Calculated properties

formula, symmetry, theory, n(Y 4d) per atom summed over filled states, Y 4d-band center vs. EF (occupied states) [eV], n(Ni 3d) per atom summed over filled states, Ni 3d-band center vs. EF (occupied states) [eV], n(P 3p) per atom summed over filled states, P 3p-band center vs. EF (occupied states) [eV]
cubic Y12Ni6P, Im-3, r²SCAN, 2.1, -1.61, 8.9, -2.03, 4.1, -2.99